Calculated properties

| compound | symmetry | method | result |
|---|---|---|---|
| Pt₂La₂Si | Immm | r2SCAN | mean Bader basin volume (La) 21.5 Å³; mean Bader basin volume (Pt) 23.8 Å³; mean Bader basin volume (Si) 20.7 Å³ |
| Ga₃PdSc₄ | P4/mmm | r2SCAN | mean Bader basin volume (Sc) 11.8 Å³; mean Bader basin volume (Pd) 25.5 Å³; mean Bader basin volume (Ga) 25.0 Å³ |